Simulation summary

amorphous InGaZnO$_4$ quenched at 3 K/ps, O atom (bonded to 1 In, 1 Ga and 1 Zn; 3.74 Å from the defect) at an O vacancy holding one H (charge +1; as H on metal; the missing O was bonded to 2 Ga and 2 Zn; nearest metals Zn at 1.6 Å, Zn at 2.2 Å, Ga at 2.3 Å, Ga at 2.6 Å and Ga at 3.5 Å) / r2SCAN (remark: such values missed their lab check; a learned potential made the glass) / ¹⁷O QCC (C_Q): 5.02 MHz / EFG asymmetry parameter η: 0.34